DFT results

Within HSE06, CsAgOsO4 (I-4) (on the lattice of CsNaOsO4) is found to have a calculated direct band gap of 2.011 eV.

ordered K₁.₅Rb₀.₅LiBi (Pm) was studied in PBEsol, where its bulk modulus equals 14 GPa.

Within HSE03, KHSe (R3m) is found to have a minimum optical phonon frequency ω_min at the Γ point (imaginary modes negative) of 80.31 cm^-1.

MoSi2-type Au₂Al (biaxial ε∥ = -1%, (001) plane) was studied in HSE12 (remark: without LO-TO splitting), where its highest Γ-point phonon frequency equals 205 cm^-1.

Within BEEF-vdW, Ga₂BiAsO₈ (Cmmm) is found to have a volume of 11.2 A^3/atom.

BiSbSTe₂ (Cm) (+1% uniaxial deformation along [010]) was studied in r2SCAN+D3(BJ), where its unit cell dimension a equals 20.22 Å, its b lattice parameter equals 4.242 Å, its c-axis lattice parameter equals 7.281 Å, its mass density equals 6.628 g/cm3, its mean NN distance equals 2.895 Å and its shortest Te–X distance (X in the first shell) equals 2.919 Å.

CrCu₃ (Pm3̄m) was studied in HSE06 (remark: not the ground state), where its near-Fermi-level density of states (DOS, window half-width ≈ 0.2 eV) equals 0.226 states/eV per atom, its near-EF spin polarization equals -29.58 %, its isotropic shear modulus μ (Hill approximation) equals 39.31 GPa, its VRH Young's modulus equals 105.1 GPa, its stiffness matrix element C11 equals 132.9 GPa and its stiffness matrix element C12 equals 94.59 GPa.

Zr₂C (P3̄m1) (cell parameters taken from Ta₂C) was studied in HSEsol, where its calculated electronic band gap equals 0.00 eV.